Calculations on Ti on Al sites at the coincidence-matched interface of bilayer graphene with NiAl(110) (one solute in every 1.04 nm², 9:20 surface cells coincident, 30° twist, graphene lattice strained by 0.8% and -1.2%) with r2SCAN+rVV10 (remark: not checked against measurements; an idealized interface, with no sites tried inside the graphene) yield an E_seg at the most stable segregation site, relative to a substitutional site in bulk NiAl (negative if bound) of -0.18 eV.